With hybrid DFT (HSE06), we obtain for SnSr2 [Fm-3m] (at 2 GPa) a computed energy band gap of 0.83 eV. With HSE06+D3(BJ), we obtain for ScFClI [R3m] a computed energy band gap of 2.60 eV.